| Compound | Symmetry | Case | Functional | Result |
|---|---|---|---|---|
| Rh6CoNiAl8 | I4/mmm | - | AM05 | average DOS within approximately ±0.4 eV of the Fermi level 0.382 states/eV per atom |
| Ta3WTi2C6 | P-3m1 | - | sX-LDA | average DOS within approximately ±0.4 eV of the Fermi level 0.276 states/eV per atom |
| Hf4Ag3AuCu16 | P-43m | at a pressure of 1.5 GPa | TM | average DOS within approximately ±0.4 eV of the Fermi level 0.440 states/eV per atom |
| CoPt12Pd3 | P4/mmm | - | DFT-r2SCAN | average DOS within approximately ±0.4 eV of the Fermi level 1.256 states/eV per atom; spin polarization around the Fermi energy -13.62 %; largest atomic spin magnetic moment 2.290 μB |